Simulation summary

Crystal  Space group  Case  Method  Remark  Result
monoclinic CdI3Na  C2/m  lattice fixed to that of AgCdI3  SevenNet-0+D3(BJ) (machine-learned potential)  without LO-TO splitting  ω_max(Γ) 228 cm^-1
TaNbCo2Si2  P-4m2  +1.5% biaxial strain in the (001) plane  r2SCAN  -  atomic volume 15 Å3/atom
Eu3Mg2Cu2P4  P-3m1  -  PBEsol  -  theoretical Eg 0.0 eV
hexagonal CuSnY  P63mc  -  r2SCAN  -  electronic density of states near the Fermi level (within about 0.2 eV) 0.135 states/eV per atom
orthorhombic Cu2O6SiSn  Pmm2  -  PET-OMat-S (machine-learned potential)  not the ground state  atomic volume 13 Å3/atom
monoclinic I2O2Pb2Zn  C2/m  -  LDA  -  atomic volume 23 Å3/atom
tetragonal CuIn3Sb2Te2  P-4m2  -3% [100] uniaxial strain, lateral dimensions fixed  r2SCAN  -  energy relative to the unstrained structure 7.802 meV atom⁻¹; stress along the uniaxial loading direction (positive for tension) -2.604 GPa
orthorhombic C2RhY  Amm2  -  LDA  doubtful  average band velocity magnitude at EF 3.520 10⁵ m/s
Ga2AlB3N2P4  Cm  +1.5% biaxial strain in the (001) plane, other dimensions held  r2SCAN  -  lowest optical-branch frequency at the BZ center (negative for an imaginary mode) 106.6 cm^-1
cubic AlCoIrZr  F-43m  +2.4% equibiaxial strain in (001)  BEEF-vdW  without LO-TO splitting  ω_max(Γ) 292 cm^-1
blue gold (AuIn2)  -  biaxially strained by +1% in the (110) plane, cell otherwise fixed  r2SCAN-L  -  electronic density of states near the Fermi level (within about 0.2 eV) 0.355 states/eV per atom; average band velocity magnitude at EF 11.62 10⁵ m/s; energy relative to the unstrained structure -0.402 meV atom⁻¹; direction-averaged in-plane stress σip (positive for tension) 1.096 GPa
hexagonal N3Ta2Ti  P-62c  -  r2SCAN-L  -  E_f -1.4 eV per atom
orthorhombic Pb2S3Sn  Immm  biaxially strained by +1.5% in the (010) plane, cell otherwise fixed  HSE12s  -  theoretical smallest direct gap 0.394 eV; energy relative to the unstrained structure 5.413 meV atom⁻¹; direction-averaged in-plane stress σip (positive for tension) 2.142 GPa
half-Heusler GePtTi  F-43m  -0.8% equibiaxial strain in (001)  HSE06  -  theoretical smallest direct gap 2.601 eV; energy relative to the unstrained structure 1.361 meV atom⁻¹; direction-averaged in-plane stress σip (positive for tension) -1.695 GPa
Cs2SrMg2S4  C2/m  -1.6% biaxial strain in the (001) plane  PBEsol  -  atomic volume 28 Å3/atom
cubic Laves phase Cr2Ta  -  -  r2SCAN  -  theoretical Eg 0.0 eV
ZrSi2C3  Imm2  -  r2SCAN  -  maximum zone-centre vibrational frequency of the computational cell 798.3 cm^-1
orthorhombic NbPt  Pmma  -1.6% uniaxial deformation along [001]  r2SCAN  -  atomic volume 16 Å3/atom
tetragonal BIn2P3  I-4m2  -1.5% uniaxial deformation along [001]  HSE06  -  theoretical smallest direct gap 1.058 eV
YScIn2N4  P2/m  +1.2% biaxial strain in the (001) plane  r2SCAN  -  energy relative to the unstrained structure 4.362 meV atom⁻¹; direction-averaged in-plane stress σip (positive for tension) 4.739 GPa
tetragonal Cu2Pd2Sn  I4mm  -  MACE-MPA-0 (machine-learned potential)  without LO-TO splitting  ω_max(Γ) 172 cm^-1
Pd6Te3Se  R3  -  r2SCAN  -  electronic density of states near the Fermi level (within about 0.4 eV) 0.363 states/eV per atom; maximum zone-centre vibrational frequency of the computational cell 201.4 cm^-1; mixing energy relative to Pd3Te2 and Pd3Se2 in the R32 structure 1.389 meV atom⁻¹
trigonal I6MgPb2  P-31m  -  r2SCAN+D3(BJ)  without LO-TO splitting  ω_max(Γ) 188 cm^-1
monoclinic Cl2IIn  C2/m  -  rVV10  without LO-TO splitting  ω_max(Γ) 334 cm^-1